Computed values

1. Y3PtAl3Sn2 (P-62m): r2SCAN plasma energy ħω_p 3.24 eV, Fermi-surface rms average of vF 4.50 ×10⁵ m/s, ρ0λ product 23.2 ×10⁻¹⁶ Ω m², lowest Drude plasma frequency 2.72 eV, maximum plasma frequency 3.48 eV, product of bulk resistivity and mean free path (ρ0λ) along the optimal axis 20.2 ×10⁻¹⁶ Ω m²
2. TiVMo3 (Cmcm): r2SCAN plasma energy ħω_p 5.62 eV, Fermi-surface rms average of vF 4.47 ×10⁵ m/s, ρ0λ product 7.62 ×10⁻¹⁶ Ω m², lowest Drude plasma frequency 4.53 eV, maximum plasma frequency 6.55 eV, product of bulk resistivity and mean free path (ρ0λ) along the optimal axis 5.93 ×10⁻¹⁶ Ω m²
3. VRh3 (Pm-3m): r2SCAN interband part of Im ε(ω) at a photon energy of 3 eV 23, interband part of Im ε(ω) at a photon energy of 5 eV 6.0
4. AlSnSe (R-3m): r2SCAN+rVV10 unscreened plasma energy of the conduction electrons 1.96 eV, smallest principal Drude plasma energy ħω_p 0.84 eV, energy of the lowest plasmon mode 1.01 eV, energy width of the transparent range above the plasmon 0.00 eV, solar-weighted absorptance of an optically thick sample 72 %, daylight transmittance of a 10 nm film 60 %
5. TiSn2O6 (P42/mnm): r2SCAN shifted to the HSE06 gap long-wavelength refractive index 2.08, clamped-ion dielectric permittivity ε(∞) 4.32, n(589 nm) 2.13, long-wavelength birefringence 0.118, Δn at 589 nm 0.123, Abbe number 27
6. Cs2NaScH6 (Fm-3m): r2SCAN shortest Sc–H bond length 2.02 Å, shortest Na–H bond length 2.48 Å, shortest Cs–H bond length 3.19 Å
7. LaAgSnTe3 (P21/m): HSE06 calculated Eg 1.1 eV
8. AgBi2S3Cl (P21/m): r2SCAN elastic modulus c44 19.5 GPa, elastic modulus c55 23.3 GPa, elastic modulus c66 20.3 GPa, elastic modulus c15 -6.4 GPa, elastic modulus c25 -4.5 GPa, elastic modulus c35 -3.9 GPa
9. Ba2Ag4AuGa3 (P-4m2): r2SCAN width of the hyperbolic frequency range 0.00 eV, mean imaginary part of the interband dielectric function from 800 to 2500 nm 40
10. CdGa4Bi4S (R3m): r2SCAN+rVV10 enthalpy of formation -0.1 eV per atom
11. CaBi2O4 (C2/m): HSE06 calculated Eg (direct) 3.17 eV, calculated E_gap with SO coupling 2.81 eV, calculated smallest same-k valence-to-conduction gap with SOC 3.11 eV
12. Cs2TcBr2Cl4 (C2/m): r2SCAN+rVV10 electron DOS mass mde 18 mₑ, electron effective density of states (Nc) at 300 K 2e+21 cm^-3, spacing of the two lowest conduction bands in the spin channel of the CBM 0.00 eV, mh* 6.9 mₑ, DOS effective mass m*_DOS (holes) 9.6 mₑ, 300 K effective density of valence-band states NV 7.5e+20 cm^-3
13. La2Zn2In (P4/mbm): r2SCAN (remark: metallic, and in good metals electrons carry most of the heat) B/G ratio 2.07, longitudinal wave velocity 3.57 km s⁻¹, S-wave velocity VS 1.94 km s⁻¹, Debye sound velocity vD 2.16 km s⁻¹, Debye temperature 218 K, amorphous limit of the lattice thermal conductivity 0.48 W/mK
14. C6H6Cl2FeN2S2 (C2/c): r2SCAN+rVV10 average Bader volume of Fe 10.4 Å^3, average Bader volume of C 10.6 Å^3, average Bader volume of N 12.4 Å^3, average Bader volume of H 5.6 Å^3, average Bader volume of S 22.1 Å^3, average Bader volume of Cl 28.5 Å^3
15. C26H36N2O10Zn (C2): r2SCAN+rVV10 magnitude of the Zn quadrupole coupling constant 18.3 MHz, highest-frequency Zn NQR line 4.97 MHz
16. Ba2Pd3AuSn4 (P-4m2): r2SCAN real part of the dielectric function at 633 nm -9.5, ε″(633 nm) 12
17. BaCeSe4 (C2/m): r2SCAN+rVV10 average Bader volume of Ba 26.6 Å^3, average Bader volume of Ce 19.2 Å^3, average Bader volume of Se 30.8 Å^3
18. InGa2Cl7 (Pna21): r2SCAN+rVV10 electron DOS mass mde 4.1 mₑ, electron effective density of states (Nc) at 300 K 2.1e+20 cm^-3, CB1–CB2 separation 0.00 eV, mh* 2.1 mₑ, DOS effective mass m*_DOS (holes) 2.0 mₑ, 300 K effective density of valence-band states NV 7.2e+19 cm^-3
19. ScHf2P (Cmcm): r2SCAN Sc 3d orbital occupancy per atom 1.8, EF-referenced center of mass of the occupied Sc 3d partial DOS -1.48 eV, Hf 5d orbital occupancy per atom 3.2, EF-referenced center of mass of the occupied Hf 5d partial DOS -1.91 eV, P 3p orbital occupancy per atom 3.8, EF-referenced center of mass of the occupied P 3p partial DOS -4.22 eV
20. Ba2AlMoO6 (I4/mmm): r2SCAN+U antiferromagnetic-to-paramagnetic transition temperature 28 K, magnetic transition temperature from mean-field theory (MFT) 67 K, TCW -67 K, bandwidth of spin-wave excitations 35 meV, highest magnon speed 21 km s⁻¹
21. Al2C (P-3m1): r2SCAN Al-3p N(EF) per eV per Al atom 0.098, C-2p N(EF) per eV per C atom 0.14
22. NH4In(C2O4)2·2H2O (P6222): r2SCAN+rVV10 magnitude of the In quadrupole coupling constant 98.0 MHz, highest-frequency In NQR line 16.0 MHz
23. C18H12N2NiO4 (C2/m): r2SCAN+rVV10 calculated Eg 1.9 eV
24. Ca8Pt2Au3 (Cmmm): r2SCAN absorption cross section per unit volume of a small sphere in water from 400 to 700 nm 45 μm²/μm³, absorption cross section per unit volume of a small sphere in water from 700 to 1350 nm 5.4 μm²/μm³